La3GeS2 (P-3m1), (11-20) surface, 4.2 Å film by DFT (LDA) => theoretical band gap 0.00 eV
Co₆Hf₂ZrSi₆ (#12), neutral Co_Si defect (site 1 of 3), 30-atom supercell, referenced to the pure elements by r2SCAN+rVV10 => defect formation energy 2.35 eV
Bi₂Si₃O₉ (#176) by DD-RSH-CAM => theoretical widest gap near the Fermi level 6.894 eV, theoretical gap between filled and empty levels 6.894 eV
NbS₂F₂ (#2), neutral V_Nb defect, 30-atom supercell, referenced to the pure elements by HSE06+D3(BJ) (remark: doubtful: it includes the strain energy of another functional's geometry) => defect formation energy 6.09 eV
rock-salt PbSe (Fm-3m), Pt substituting for Pb, 6.25% Pt by rVV10 (remark: doubtful: the moment doesn't fit the electron count, so bands are partly filled on this k-mesh) => theoretical gap between filled and empty levels 0.000 eV
MnAu₅Al (#123), neutral Au_Mn defect, 28-atom host supercell by DFT (r2SCAN) => density of states within about 0.4 eV of the Fermi level 0.293 states/eV per atom, spin polarisation near the Fermi level -2.27 %, net spin moment of the cell 4.601 μB, largest spin moment on one atom 4.522 μB
SiN₂ (#205), F_N defect, substitution level 1/16 by AM05 (remark: doubtful: it includes the strain energy of another functional's geometry) => substitution energy 0.10 eV
RbNa2Au3BiSb (R3m) by DFT-PBEsol => volume 26.7 Å³/atom
LaLuCu₂O₅ (#8) by hybrid DFT (HSE06) => theoretical band gap 0.00 eV
Ca₂Pd₃Al₄Ge (#115), Sr_Ca defect, substitution level 1/8 by DFT (LDA) (remark: doubtful: it includes the strain energy of another functional's geometry) => substitution energy 0.14 eV
MoPt₄Ni₃ (#12), Cu_Ni defect (next to 4 Mo and 8 Pt), substitution level 1/12 by DFT-PBEsol (remark: doubtful: it relaxed to a cell whose proportions differ from the given one's by over 8%) => density of states within about 0.4 eV of the Fermi level 1.342 states/eV per atom, spin polarisation near the Fermi level -8.06 %, net spin moment of the cell 2.08 μB, largest spin moment on one atom 0.231 μB
Sc4InBiN2 (P-6m2), (11-20) surface, 6.6 Å film by DFT (LDA) => density of states within about 0.2 eV of the Fermi level 0.773 states/eV per atom
Ag₂RhCl₆ (#148), 2D sheet, 1L nanosheet by BEEF-vdW => density of states within about 0.2 eV of the Fermi level 1.353 states/eV per atom
ordered Sn₀.₅Ge₀.₂₅Si₀.₂₅O₂ (#10), neutral V_Si defect, 48-atom supercell, referenced to the pure elements by DFT-PBEsol => defect formation energy 13.07 eV
ordered ZnS₀.₂₅Te₀.₇₅ (#38), neutral V_S defect, 32-atom supercell, referenced to the pure elements by r2SCAN+D4 (remark: doubtful: it includes the strain energy of another functional's geometry) => defect formation energy 4.08 eV
Sn₂O₃ (tin sesquioxide) (#148), 2D sheet, 1L nanosheet by sX-LDA => electron affinity 2.53 eV
La₃Pt₂CuIn₃ (#189) by HISS => theoretical band gap 0.00 eV
Tl₂InTiCl₆ (#148) by DFT (r2SCAN) => volume 29.4 Å³/atom
Pt2Ni3Sn4 (P3m1), neutral Ni-on-Pt antisite (8-fold site), 36-atom cell, from the pure elements by DFT (r2SCAN) => defect formation energy 1.11 eV
ordered In₀.₅Ga₀.₅As (#121), Ge_In defect (site 1 of 2), substitution level 1/8 by DFT (r2SCAN) (remark: doubtful) => substitution energy 1.32 eV
RbSO₄F (#2), P_O defect (site 4 of 4), substitution level 1/16 by DFT (r2SCAN) => lattice constant a 5.621 Å, lattice constant b 5.827 Å, lattice constant c 7.520 Å, mean distance from the doped site to its nearest neighbour 1.616 Å, change in volume per atom 6.172 %
La₃ZnAl₃Si₂(101̄0) surface (#189), d_slab = 12.5 Å by mBEEF => density of states within about 0.2 eV of the Fermi level 0.312 states/eV per atom
Ba₅Zn₄Ga(110) surface (#123), d_slab = 11.3 Å by DFT (r2SCAN) => surface energy 0.46 J/m2
Sc8BiSb5 (I-4), Pb substituting for Sb (site 1 of 2), 1 in 10 by TM => density of states within about 0.4 eV of the Fermi level 0.944 states/eV per atom
Co₅Se₈(001) surface (#216), d_slab = 14.5 Å by r2SCAN+rVV10 => density of states within about 0.2 eV of the Fermi level 0.513 states/eV per atom
Ta₂W₃S₉Se (#160), neutral V_S defect (site 7 of 9), 45-atom supercell, referenced to the pure elements by DFT (r2SCAN) (remark: doubtful: it includes the strain energy of another functional's geometry) => defect formation energy 2.82 eV
Zr₄SnC₂Se(112̄0) surface (#187), d_slab = 6.8 Å by hybrid DFT (HSE06) (remark: doubtful: it includes the strain energy of another functional's geometry) => surface energy 2.09 J/m2
W₄Rh₅Zn(110) surface (#123), d_slab = 5.8 Å by DFT (r2SCAN) => surface energy 3.10 J/m2
ordered In₀.₃₇₅Al₀.₆₂₅N (#8), neutral V_N defect (site 5 of 8), 48-atom supercell, referenced to the pure elements by DFT (r2SCAN) => defect formation energy 2.50 eV
Ba₂RuAlO₆ (#166) by HISS (remark: not the ground state) => theoretical widest gap near the Fermi level 2.978 eV, theoretical gap between filled and empty levels 2.978 eV, largest spin moment on one atom 1.873 μB
Ti₂PdSi₂ (#127), neutral Si_Ti defect, 30-atom host supercell by hybrid DFT (HSE06) => density of states within about 0.4 eV of the Fermi level 0.389 states/eV per atom
ScNi₆Si₆ (#191), Pt_Ni defect, 16.7% Pt-doped by OFR2 => density of states within about 0.4 eV of the Fermi level 0.452 states/eV per atom